First-principles data

| Compound | Symmetry | Functional | D(E_F) with spin-orbit interaction [per eV per atom] |
|---|---|---|---|
| Au4 Ga1 Sn1 | Cmc21 | r²SCAN | 0.35 |